CdPdCl4 (P-421m) by r2SCAN with spin-orbit coupling -> Rashba coefficient of the conduction edge in r2SCAN 0.09 eV Å, valley splitting of the valence edge in r2SCAN 0.000 meV
SnTa2MoS6 (P6322) by r2SCAN with spin-orbit coupling -> Rashba coefficient of the conduction edge in r2SCAN 0.59 eV Å, share of the conduction edge's spins on one axis in r2SCAN 100 %, overall share of the conduction edge's spins on one axis in r2SCAN 100 %, valley splitting of the valence edge in r2SCAN 0.000 meV